{"compound": "ZrNbO₄", "space_group": "P4̄m2, no. 115", "system": "biaxially strained by +0.5% in the (100) plane", "method": "PBE", "volume [Å³/atom]": 11.2}
{"compound": "SnGeTi₂O₈", "space_group": "P3, no. 143", "system": "pressurized to 3 GPa", "method": "r2SCAN", "calculated smallest direct gap [eV]": 4.326}